Formula & Space group & Case & Method & Remark & Surface formation energy [J/m^2] & expt. \\
\hline
AgScSn & P6_3mc & (10-10) surface plane, 3.9 Å film & LDA & doubtful: it includes the strain energy of another functional's geometry & 1.5 & - \\
Ni3Y2 & Cmce & (110) surface plane, 4.4 Å film & PBEsol & - & 1.7 & - \\
BiCuS2 & Fdd2 & (010) surface plane, 9.7 Å film & PBEsol & doubtful: the cells may differ in a second way, such as a distortion that only some of them made, so their differences needn't come from the stated change & 0.2 & - \\
ScZr2In3 & Cmmm & (100) surface, 8.8 Å film & HSE06 & doubtful: it includes the strain energy of another functional's geometry & 1.3 & - \\
Ge4NbW & C2/m & (110) surface plane, 12.4 Å film & WC & doubtful: it includes the strain energy of another functional's geometry & 1.8 & - \\
CoFe2Ni4 & R3m & (11-20) surface plane, 4.9 Å film & MEAM (force field) & - & 2.1 & - \\
AuCu4 & I4/m & (110) surface plane, 8.3 Å film & EAM (force field) & - & 1.6 & Cu0.8Au0.2 (alloy): mean surface energy 1.16 J/m² (1123 K) \\
Au5Hf3 & P4/mmm & (110) surface plane, 12.4 Å film & r2SCAN & - & 1.3 & - \\